r2SCAN, with independent particles run on Cd1 Sn1 Tb1 in P6₃/mmc, hexagonal finished: film's extinction coefficient k at 365 nm = 2.82, film's refractive index n at 365 nm = 2.84
r2SCAN, with independent particles run on cubic NpPd₃ finished: film's extinction coefficient k at 365 nm = 3.33, film's refractive index n at 365 nm = 3.30
r2SCAN+U with the gap of HSE06, with independent particles run on Mg9 O24 V10 in P1̄, triclinic finished: film's extinction coefficient k at 365 nm = 0.40, film's refractive index n at 365 nm = 2.11
r2SCAN, with independent particles run on Cu1 Gd1 Si2 in Cmcm, orthorhombic finished: film's extinction coefficient k at 365 nm = 2.87, film's refractive index n at 365 nm = 2.40